First-principles data

| formula | symmetry | system | functional | E_vac − E_VBM [eV] |
|---|---|---|---|---|
| ordered Cs0.6Rb0.4I | - | thin (100)-oriented layer, about 8 Å thick ({211} on the underlying cubic axes), with Na for the outermost Cs | DFT (r2SCAN) | 6.07 |
| RbCl2F(110) surface | P4/mmm, #123 | 16.8 Å film | DFT-PBEsol | 6.09 |
| ZrGeO4(010) surface | P2_1/c, #14 | 4.7 Å film | DFT (LDA) | 7.83 |
| Sr2HfS4(100) surface | Pbam, #55 | 7.3 Å film | DFT-PBEsol | 4.74 |